First-principles data

AM05 run on ZrTiTe3 in P-1, no. 2, Br dopant on a Te site (Br_Te) (4-fold site), 1 out of 18 (remark: doubtful: it includes the strain energy of another functional's geometry) finished: substitution energy = -0.21 eV
PBEsol run on Ge2Si3C2 in R3m, As substituting for Ge (site 1 of 4), 1 in 12 (remark: doubtful: it relaxed to a cell whose proportions differ from the given one's by over 8%) finished: substitution energy = -0.13 eV
MACE-MPA-0+D3(BJ) (machine-learned potential) run on Sc3IrO6 in R-3, no. 148, Y dopant on a Sc site (Y_Sc), 1 out of 12 finished: substitution energy = 0.11 eV
HSE06+D3(BJ) run on β-arsenic telluride, Si dopant on an As site (Si_As), 1 out of 14 finished: substitution energy = 0.20 eV
HSE06 run on V6SnGe in Pm-3, no. 200, Sb dopant on a Sn site (Sb_Sn), 1 out of 4 finished: substitution energy = -0.96 eV
LDA run on Ca2BiAsO6 in Cmc21, no. 36, Sb dopant on a Bi site (Sb_Bi), 1 out of 4 (remark: doubtful: it includes the strain energy of another functional's geometry) finished: substitution energy = -0.21 eV
HSE06 run on Be12Fe in I4/mmm, no. 139, Cu dopant on a Fe site (Cu_Fe), 1 out of 4 finished: substitution energy = -0.20 eV
MACE-MPA-0 (machine-learned potential) run on Ta2Nb7 in C2/m, no. 12, Hf dopant on a Nb site (Hf_Nb) (site 1 of 4), 1 out of 28 finished: substitution energy = 0.18 eV
PBEsol run on Hg2PCl2 in C2/m, Al substituting for Hg (next to 1 Cl and 1 P), 1 in 12 finished: substitution energy = -1.66 eV
mBEEF run on BiSb5Se2Te7 in P3m1, no. 156, S dopant on a Se site (S_Se) (3-fold site), 1 out of 6 (remark: doubtful: it includes the strain energy of another functional's geometry) finished: substitution energy = 0.10 eV
r²SCAN run on L12 FePd3, Bi dopant on a Fe site (Bi_Fe), 1 out of 8 (remark: doubtful) finished: substitution energy = -0.07 eV
LDA run on Ba2MgAl3Ge4 in C222, no. 21, Cd dopant on an Al site (Cd_Al) (5-fold site), 1 out of 9 (remark: doubtful: it includes the strain energy of another functional's geometry) finished: substitution energy = 0.08 eV
HSE06 run on Ti3PtSi4 in Pm, no. 6, W dopant on a Ti site (W_Ti) (site 3 of 3), 1 out of 12 (remark: doubtful: it includes the strain energy of another functional's geometry) finished: substitution energy = 1.66 eV
r²SCAN run on CaGe2O5 in Pbam, no. 55, Te dopant on a Ge site (Te_Ge) (6-fold site), 1 out of 8 finished: substitution energy = 4.49 eV
PBEsol run on Y9In3N2 in P-3m1, no. 164, O dopant on a N site (O_N), 1 out of 4 finished: substitution energy = -2.08 eV
r²SCAN+rVV10 run on Hg2Zn3Se3Te2 in Cm, Fe substituting for Zn (site 1 of 3), 1 in 9 (remark: doubtful: it includes the strain energy of another functional's geometry) finished: substitution energy = 1.27 eV